Crystal, Functional, Remark, Thermochemical threshold energy at 0 K [eV]
appearance of F⁺ from gaseous TeF3 under electron impact (co-products: TeF2 + 2 e⁻), PBE0-D3(BJ)//ωB97X-D3(BJ), not checked against measurements, 20.69